At the r2SCAN+rVV10 level, Pnma NiSi(010) ∥ bilayer graphene coincidence interface with C on an Si site (most stable site, solute coverage 1 atom/1.13 nm², coincidence of 4:21 surface cells, twist angle 12.6°, in-plane strain in graphene of 2.4% and 1%) (remark: an idealized interface, with no sites tried inside the graphene; a lower, rearranged form isn't counted) shows a shortest C-Si distance from the solute of 1.85 Å, a shortest C-Ni distance from the solute of 1.92 Å, a Bader charge of the carbon solute of -1.85 e and a volume of the Voronoi polyhedron around the C solute of 12.8 Å3.